DFT results

In5N2As3 [R3m], at 3 GPa
functional: PET-OMat-S (machine-learned potential)
lowest optical phonon at the zone centre (negative if imaginary): 24.91 cm⁻¹

tetragonal Fe5SiAs [P4/mmm, #123]
functional: DFT (PBEsol)
transverse speed of sound in a polycrystal: 2.426 km/s
elastic Debye temperature: 358.0 K

Ba2Ge3Si [P-6m2]
functional: optPBE-vdW
energy of formation: -0.46 eV/atom

cubic Cu7Si [Fm-3m, #225], -1% strain applied along the [110] axis
functional: r2SCAN meta-GGA
lowest optical phonon at the zone centre (negative if imaginary): 84.90 cm⁻¹

orthorhombic SrO2 [Cmcm, #63], keeping the CaO2 lattice
functional: r2SCAN0
calculated band gap: 5.93 eV

CaZnO2 [P-4m2]
functional: DFT (PBEsol)
volume: 13.0 Å³/atom

tetragonal Ag2BaSi2 [I4/mmm, #139], under biaxial strain of +1% in the (110) plane
functional: r2SCAN meta-GGA
remark: without LO-TO splitting
top optical phonon: 346 cm-1

monoclinic HgNa2SiSeTe3 [Cm, #8]
functional: r2SCAN meta-GGA
remark: doubtful
static permittivity: 13.3

Sn2Ge3S2Te3 [Cm], -0.5% uniaxial strain along [100]
functional: HSE06 hybrid DFT
lattice constant a: 7.668 Å
lattice constant b: 4.147 Å
lattice constant c: 16.96 Å
density: 5.588 g/cm³
mean distance to the nearest neighbour: 2.675 Å
shortest distance from Ge to its first shell of neighbours: 2.446 Å

BaMgPt2In [F222]
functional: HSE06 hybrid DFT
calculated band gap: 0.00 eV

Cd2Zn3S4Se [Imm2]
functional: DFT (PBEsol)
remark: doubtful
static permittivity: 9.8

hexagonal NiPdLa2Sb2 [P-6m2, #187]
functional: r2SCAN meta-GGA
density of states within about 0.2 eV of the Fermi level: 0.407 states/eV per atom
Drude plasma energy (mean over directions): 1.569 eV
Drude plasma energy (in the basal plane): 1.845 eV
Drude plasma energy (along c): 0.755 eV
resistivity times mean free path, ρλ (mean over directions): 75.23 10⁻¹⁶ Ω m²
resistivity times mean free path, ρλ (in the basal plane): 56.95 10⁻¹⁶ Ω m²

trigonal Ga3PBi2 [P3m1, #156]
functional: PET-OMAD-S (machine-learned potential)
shear modulus (Hill average): 20.30 GPa
Young's modulus (Hill average): 53.29 GPa
elastic constant C11: 75.21 GPa
elastic constant C12: 34.41 GPa
elastic constant C13: 29.63 GPa
elastic constant C33: 90.34 GPa

tetragonal Cu3Ru2 [I4/mmm, #139]
functional: r2SCAN meta-GGA
volume: 12.5 Å³/atom

tetragonal TiZrBa2N4 [P4mm, #99]
functional: HSE06 hybrid DFT
calculated band gap: 1.95 eV

cubic InAlSc2 [Fm-3m, #225]
functional: r2SCAN+SOC
density of states within about 0.2 eV of the Fermi level: 0.463 states/eV per atom
mean Fermi velocity: 2.909 10⁵ m/s